Compound; Symmetry; System; Method; Remark; Result
tetragonal LaFe₂Si₂; I4/mmm, No. 139; keeping the LaRu₂Si₂ lattice; GGA-PBE; -; "D(E) averaged from about 0.2 eV below to about 0.2 eV above EF 0.649 states/eV per atom; polarization-averaged intraband plasma energy 2.971 eV; in-plane Drude plasma frequency 2.455 eV; c-axis unscreened plasma energy 3.797 eV; (ρλ)_avg over directions 18.61 10⁻¹⁶ Ω m²; (ρλ)_ab 26.99 10⁻¹⁶ Ω m²"
B2 HfCo; -; -; GGA-PBE; doubtful; "D(E) averaged from about 0.2 eV below to about 0.2 eV above EF 0.674 states/eV per atom; spin polarisation near the Fermi level 23.90 %"
tetragonal RuNiAl₂; P4/mmm, No. 123; +0.8% (001) biaxial strain; GGA-PBE; -; "D(E) averaged from about 0.2 eV below to about 0.2 eV above EF 0.348 states/eV per atom; Fermi-surface average of vF 5.312 10⁵ m/s; strain energy per atom 1.550 meV atom⁻¹; direction-averaged in-plane stress σip (positive for tension) 2.494 GPa"
half-Heusler ErNiSb; -; -; LDA; -; "D(E) averaged from about 0.2 eV below to about 0.2 eV above EF 3.989 states/eV per atom; Fermi-surface average of vF 0.439 10⁵ m/s; spin polarisation near the Fermi level -93.59 %; maximum local spin moment 2.579 μB"
rhombohedral CrTaC₂; R3̄m, No. 166; -; GGA-PBE; -; "D(E) averaged from about 0.2 eV below to about 0.2 eV above EF 0.467 states/eV per atom; Fermi-surface average of vF 3.948 10⁵ m/s; spin polarisation near the Fermi level 30.58 %; maximum local spin moment 1.926 μB"
orthorhombic NbWO₄; Cmmm, No. 65; -0.8% axial strain in the [010] direction; GGA-PBE; -; D(E) averaged from about 0.2 eV below to about 0.2 eV above EF 0.483 states/eV per atom
hexagonal Ti₄ZnGeC₂; P6̄m2, No. 187; -; GGA-PBEsol; -; D(E) averaged from about 0.2 eV below to about 0.2 eV above EF 0.476 states/eV per atom
orthorhombic RuAg; Cmmm, No. 65; 9 GPa; GGA-PBEsol; -; "D(E) averaged from about 0.2 eV below to about 0.2 eV above EF 1.314 states/eV per atom; Fermi-surface average of vF 3.691 10⁵ m/s; spin polarisation near the Fermi level 1.57 %; maximum local spin moment 0.329 μB"